Calculated properties

LiZnPS4 (space group I-4) | r²SCAN (remark: signs depend on the cell's orientation) | piezoelectric coefficient d14 -0.7 pC/N | piezoelectric coefficient d15 -1.1 pC/N | piezoelectric coefficient d31 -1.7 pC/N | piezoelectric coefficient d36 -14.4 pC/N
CdCu2SiSe2S2 (space group Fmm2) | r²SCAN (remark: signs depend on the cell's orientation) | piezoelectric coefficient d15 -5.5 pC/N | piezoelectric coefficient d24 7.7 pC/N | piezoelectric coefficient d31 -2.2 pC/N | piezoelectric coefficient d32 1.4 pC/N | piezoelectric coefficient d33 2.3 pC/N
LaCaAsTe (space group R3m) | r2SCAN+rVV10 and r2SCAN (remark: signs depend on the cell's orientation) | piezoelectric coefficient d15 -2.8 pC/N | piezoelectric coefficient d22 1.0 pC/N | piezoelectric coefficient d31 -1.1 pC/N | piezoelectric coefficient d33 2.2 pC/N
Sr2ScGaSe5 (space group Cmc21) | r2SCAN+rVV10 and r2SCAN (remark: signs depend on the cell's orientation) | piezoelectric coefficient d15 3.4 pC/N | piezoelectric coefficient d24 -1.2 pC/N | piezoelectric coefficient d31 0.6 pC/N | piezoelectric coefficient d32 5.8 pC/N | piezoelectric coefficient d33 -3.3 pC/N
V2HfSr3O9 (space group C2) | r2SCAN+U and HSE06 (remark: signs depend on the cell's orientation) | piezoelectric coefficient d14 12.6 pC/N | piezoelectric coefficient d16 7.8 pC/N | piezoelectric coefficient d21 1.2 pC/N | piezoelectric coefficient d22 4.1 pC/N | piezoelectric coefficient d23 1.0 pC/N | piezoelectric coefficient d25 6.5 pC/N
lithium metasilicate (Li2SiO3) (space group Cmc21) | r²SCAN (remark: signs depend on the cell's orientation) | piezoelectric coefficient d15 -1.8 pC/N | piezoelectric coefficient d24 -2.1 pC/N | piezoelectric coefficient d31 -3.4 pC/N | piezoelectric coefficient d32 -4.3 pC/N | piezoelectric coefficient d33 10.1 pC/N
MnCoP2O7 (space group P1) | r2SCAN+U and HSE06 (remark: signs depend on the cell's orientation) | piezoelectric coefficient d11 1.0 pC/N | piezoelectric coefficient d12 -6.5 pC/N | piezoelectric coefficient d13 7.0 pC/N | piezoelectric coefficient d14 -2.3 pC/N | piezoelectric coefficient d15 -2.3 pC/N | piezoelectric coefficient d16 -3.4 pC/N
GaAl2N3 (space group Cc) | r²SCAN (remark: signs depend on the cell's orientation) | piezoelectric coefficient d31 0.7 pC/N | piezoelectric coefficient d32 0.7 pC/N | piezoelectric coefficient d33 -1.4 pC/N | piezoelectric coefficient d35 0.0 pC/N
AlIn2AsSe3 (space group Cm) | r2SCAN+rVV10 and r2SCAN (remark: signs depend on the cell's orientation) | piezoelectric coefficient d31 -2.0 pC/N | piezoelectric coefficient d32 -0.3 pC/N | piezoelectric coefficient d33 -0.9 pC/N | piezoelectric coefficient d35 6.7 pC/N
V2CdCs2O6Cl2 (space group Cm) | r²SCAN (remark: signs depend on the cell's orientation) | piezoelectric coefficient d11 10.3 pC/N | piezoelectric coefficient d12 -7.3 pC/N | piezoelectric coefficient d13 -3.2 pC/N | piezoelectric coefficient d15 -15.3 pC/N | piezoelectric coefficient d24 6.2 pC/N | piezoelectric coefficient d26 1.0 pC/N
V3HfO9 (space group Cc) | r2SCAN+U and HSE06 (remark: signs depend on the cell's orientation) | piezoelectric coefficient d11 -2.8 pC/N | piezoelectric coefficient d12 -1.1 pC/N | piezoelectric coefficient d13 0.0 pC/N | piezoelectric coefficient d15 -2.3 pC/N | piezoelectric coefficient d24 -0.3 pC/N | piezoelectric coefficient d26 2.0 pC/N
In3AsSe2S (space group Pmn21) | r2SCAN+rVV10 and r2SCAN (remark: signs depend on the cell's orientation) | piezoelectric coefficient d15 -7.0 pC/N | piezoelectric coefficient d24 -14.9 pC/N | piezoelectric coefficient d31 1.0 pC/N | piezoelectric coefficient d32 -3.3 pC/N | piezoelectric coefficient d33 1.6 pC/N
barium hexagallate (BaGa12O19) (space group P63mc) | r²SCAN (remark: signs depend on the cell's orientation) | piezoelectric coefficient d15 -0.6 pC/N | piezoelectric coefficient d31 -0.7 pC/N | piezoelectric coefficient d33 3.9 pC/N
La3MnAlS7 (space group P63) | r2SCAN and HSE06 (remark: signs depend on the cell's orientation) | piezoelectric coefficient d14 -1.4 pC/N | piezoelectric coefficient d15 2.5 pC/N | piezoelectric coefficient d31 16.7 pC/N | piezoelectric coefficient d33 -49.0 pC/N
Bi2Ni4Zr3Sb2 (space group I-42m) | r²SCAN (remark: signs depend on the cell's orientation) | piezoelectric coefficient d14 -1.6 pC/N | piezoelectric coefficient d36 -0.9 pC/N
Nb4MgO10 (space group P1) | r²SCAN (remark: signs depend on the cell's orientation) | piezoelectric coefficient d11 -2.0 pC/N | piezoelectric coefficient d12 -0.6 pC/N | piezoelectric coefficient d13 2.6 pC/N | piezoelectric coefficient d14 -3.8 pC/N | piezoelectric coefficient d15 3.9 pC/N | piezoelectric coefficient d16 -6.2 pC/N